First-principles data

Crystal	Space group	Case	Functional	Remark	Result
Mg2NiO3(11-20) surface	#164	4.5 Å film	HSE06 hybrid DFT	doubtful: the run may have ended in a false, metastable or unconverged electronic or spin state	maximum site-projected spin moment 1.332 Bohr magnetons
CuGaPd	#107	-	DFT (PBEsol)	-	frequency of the lowest Γ-point optical mode (negative values denote imaginary frequencies) 155.2 cm⁻¹
InNi3Se2Sn	#166	neutral native Se interstitial (Se_i), 28-atom cell, from the pure elements	r²SCAN-L	doubtful: it includes the strain energy of another functional's geometry	defect formation energy 2.94 eV
Pt2SSe3	-	free-standing 2D crystal	r²SCAN+SOC	doubtful	CBM depth below vacuum 4.56 eV